r2SCAN+rVV10 predicts that TiO2(101) [I41/amd] covered by MgNb2O6(100) [Pbcn] has a work of separation of 1.02 J/m^2, a minimum atom–atom distance between film and substrate of 1.85 Å and an interface dipole potential of -1.42 eV.
r2SCAN+rVV10 with HSE06 band edges predicts that Cu(001) on Sr-ended SrSnO3(010) (orthorhombic perovskite structure) has a Schottky barrier height for electrons of 0.575 eV.
r2SCAN+rVV10 with HSE06 band edges gives a Ta2N(10-10) [P-31m] contact to Bi4Si3O12(100) [I-43d] (remark: this method failed a lab check: a barrier's change between two metals on one substrate) a Schottky barrier height for electrons of 2.08 eV and a Schottky barrier height for holes of 2.76 eV.
r2SCAN+rVV10 with HSE06 band edges gives Sr3SiO5(101) [P4/ncc]/BaGeF6(11-20) [R-3m] a valence-band edge of the film above that of the substrate of 4.32 eV and a conduction-band edge of the film above that of the substrate of 1.37 eV.
r2SCAN+rVV10 gives Pd(111) on top of Mg2SiO4(100) (remark: this method failed a lab check: a work of adhesion's change between two substrates) a work of separation of 1.10 J/m^2, a work of adhesion (limited to the metal's work of cohesion) of 1.10 J/m^2 and a contact angle θ of 115 degrees.
r2SCAN+rVV10 gives HfO2(100) [Pca21] covered by YGa2(0001) [P6/mmm] a minimum atom–atom distance between film and substrate of 2.15 Å and an interface dipole potential of -0.264 eV.
r2SCAN+rVV10 with HSE06 band edges predicts that a HfSiS(001) [P4/nmm] contact to AlInP2(001) [P-4m2] [zincblende (100)] (remark: this method failed a lab check: a barrier's change between two metals on one substrate) has a Schottky barrier height for electrons of 1.96 eV and a Schottky barrier height for holes of 0.225 eV.
r2SCAN+rVV10 with HSE06 band edges gives a MoTeS/WSe2 heterobilayer (remark: this method failed a lab check: barrier for holes) a valence-band edge of the bottom layer above that of the top layer of 0.946 eV.
dielectric-dependent PBE0 gives an amorphous AlPO4/4H-SiC gate stack (remark: a learned potential made the glass) a calculated Eg (insulator) of 9.06 eV.
r2SCAN+rVV10 predicts that Nb2AlC(0001) [P63/mmc] covered by W(110) [Im-3m] has a work of separation of 5.73 J/m^2, a minimum atom–atom distance between film and substrate of 2.64 Å and a contact potential Vc of 0.212 eV.
r2SCAN+rVV10 with HSE06 band edges predicts that Ag(111) on top of Bi2O3(−101) has a Schottky barrier height for electrons of 1.55 eV.
r2SCAN+rVV10 with HSE06 band edges gives R3m NiS(10-11) on F-43m BP(100) (remark: this method failed a lab check: a barrier's change between two metals on one substrate) a Schottky barrier height for electrons of 1.10 eV and a Schottky barrier height for holes of 0.855 eV.
r2SCAN+rVV10 predicts that PtS2(0001) [P-3m1] covered by Pa(110) [I4/mmm] (remark: this method failed a lab check: work of separation) has a work of separation of 2.01 J/m^2.
r2SCAN+rVV10 predicts that Cu(111) [Fm-3m] covered by WN(0001) [P-6m2], coincidence cell 2 has a work of separation of 4.71 J/m^2, a minimum atom–atom distance between film and substrate of 2.46 Å and a contact potential Vc of 0.348 eV.
r2SCAN+rVV10 predicts that Er2O2Se(01-11) [P-3m1] covered by YPt2(110) [Fd-3m] (remark: this method failed a lab check: work of separation) has a work of separation of 1.62 J/m^2.
r2SCAN+rVV10 with HSE06 band edges predicts that BaSnO3(100) [Pm-3m]/GaAs(100) [F-43m], coincidence cell 2 has a valence-band edge of the film above that of the substrate of -1.84 eV and a conduction-band edge of the film above that of the substrate of -0.565 eV.
r2SCAN+rVV10 predicts that NiAl(110) on top of CaZrO3(001) (remark: this method failed a lab check: a work of adhesion's change between two substrates) has a work of separation of 1.40 J/m^2, a work of adhesion (limited to the metal's work of cohesion) of 1.40 J/m^2 and a contact angle θ of 107 degrees.
r2SCAN+rVV10 predicts that bilayer CoNiTe4 (remark: this method failed a lab check: work of separation) has a work of separation of 0.707 J/m^2.
r2SCAN+rVV10 predicts that LiZnN(110) [F-43m] covered by Ir(110) [Fm-3m] has a minimum atom–atom distance between film and substrate of 1.96 Å and an interface dipole potential of 1.43 eV.
r2SCAN+rVV10 gives Mo3B2(100) [P4/mbm] covered by Mg(10-11) [P63/mmc] a work of separation of 3.03 J/m^2, a minimum atom–atom distance between film and substrate of 2.40 Å and a contact potential Vc of -0.701 eV.
DFT-r2SCAN predicts that Er on CdZnTe2(110) has an interfacial energy γ of -2.10 J/m^2.
r2SCAN+rVV10 predicts that P-3m1 SrZn2P2(0001) on Pm-3m BaZrO3(100) has a work of separation of 0.867 J/m^2, a minimum atom–atom distance between film and substrate of 2.05 Å and an interface dipole potential of 1.26 eV.
DFT-r2SCAN predicts that PtTi on amorphous HfO2 (remark: a learned potential made the glass) has a workfunction of the detached gate metal of 3.56 eV and a work of separation with slabs frozen at the interface geometry of 3.46 J/m^2.
r2SCAN+rVV10 gives ZrLu in P-6m2, #187 an interfacial adhesion work W_adh with α-alumina (0001) (DFT, r²SCAN+rVV10) of 2.81 J/m^2 and a wetting ratio on sapphire(0001) (r2SCAN+rVV10) of 0.86.
r2SCAN+rVV10 predicts that Rb2Te(110) [Fm-3m] covered by Cu2CdGeSe4(001) [I-42m] has a work of separation of 0.586 J/m^2, a minimum atom–atom distance between film and substrate of 2.50 Å and an interface dipole potential of 1.44 eV.
r2SCAN+rVV10 gives Fm-3m HfN(100) on Cmmm CdUO4(010) a minimum atom–atom distance between film and substrate of 1.98 Å and an interface dipole potential of -2.31 eV.
r2SCAN+rVV10 with HSE06 band edges gives Fm-3m LiI(100) on P63/mmc MoTe2(0001) a valence-band edge of the film above that of the substrate of -1.04 eV and a conduction-band edge of the film above that of the substrate of 2.72 eV.
DFT-r2SCAN gives LaSi2 in P6/mmm, #191 a magnetic moment of 0.00 Bohr magnetons per atom.
r2SCAN+rVV10 predicts that CsBr(110) [Pm-3m] covered by WSe2(0001) [P63/mmc] has a work of separation of 0.256 J/m^2, a minimum atom–atom distance between film and substrate of 3.64 Å and an interface dipole potential of 0.205 eV.
r2SCAN+rVV10 predicts that PdCoO2(01-15) [R-3m] covered by Mo2B(101) [I4/mcm] has a work of separation of 4.30 J/m^2, a minimum atom–atom distance between film and substrate of 2.02 Å and a contact potential Vc of -0.215 eV.
r2SCAN+rVV10 with HSE06 band edges gives Si2N2O(100) [Cmc21]/CaPdF6(01-12) [R-3] a valence-band edge of the film above that of the substrate of 2.06 eV and a conduction-band edge of the film above that of the substrate of 4.27 eV.
r2SCAN+rVV10 with HSE06 band edges gives Zn(0001) on top of HfSiO4(101) a Schottky barrier height for electrons of 3.09 eV.